Calculated properties

With r²SCAN+D3(BJ)+SOC, we obtain for the (11-20) surface of ordered Ba2Si0.5Ge0.5 [R-3m, #166] (13.9 Å thick layer) (remark: doubtful: it includes the strain energy of another functional's geometry) a surface energy γ of 0.58 J m⁻². Calculations on the (001) surface of Zn6NbTi5 [Immm, #71] (5.9 Å thick layer) with GGA-PBEsol yield a surface energy γ of 1.89 J m⁻². With LDA, we obtain for the (010) surface of CaMg5Se6 [C2/m] (17.6 Å film) (remark: doubtful: it includes the strain energy of another functional's geometry) a surface energy γ of 1.05 J m⁻². With PET-OMat-S (machine-learned potential), we obtain for the (101) surface of RhSn2 [I4/mcm] (6.4 Å film) a surface energy γ of 0.82 J m⁻². With HSE06, we obtain for the (100) surface of ordered Mg0.2Cd0.8S0.6Te0.4 [I-4m2, #119] (8.6 Å thick layer) a surface energy γ of 0.32 J m⁻². Calculations on the (001) surface of MgPd7Sb2As2 [C2/m] (15.0 Å film) with PET-MAD-S 1.6 (machine-learned potential) yield a surface energy γ of 1.05 J m⁻². With rVV10, we obtain for the (110) surface of MgY2F8 [C2/m] (11.0 Å film) (remark: doubtful: it includes the strain energy of another functional's geometry) a surface energy γ of 1.24 J m⁻². With PBEsol+SOC, we obtain for the (001) surface of SnEuF7 [P21, #4] (8.1 Å thick layer) a surface energy γ of 0.50 J m⁻². With TM, we obtain for the (100) surface of TiV5 [Cmmm] (4.3 Å film) (remark: doubtful: it includes the strain energy of another functional's geometry) a surface energy γ of 2.73 J m⁻². Calculations on the (100) surface of CuSrSF [P4/nmm, #129] (13.6 Å thick layer) with PET-MAD-S 1.6 (machine-learned potential) yield a surface energy γ of 0.71 J m⁻². With r²SCAN, we obtain for the (101) surface of U2N2Te [I4/mmm, #139] (3.7 Å thick layer) a surface energy γ of 0.98 J m⁻². With WC, we obtain for the (11-20) surface of ordered LaAs0.5Sb0.5 [P63/mmc, #194] (11.0 Å thick layer) (remark: doubtful: it includes the strain energy of another functional's geometry) a surface energy γ of 1.01 J m⁻².